Computed values

Q: What does PET-OMat-S (machine-learned potential) give for AuCrS2 (space group R-3m) (biaxial ε∥ = +2%, (10-10) plane)?
A: The highest phonon frequency at q = 0 for the cell used in the calculation is 384.0 cm⁻¹, the strain energy is 9.505 meV per atom and the mean in-plane stress σ∥ (positive = tensile) is 3.875 GPa.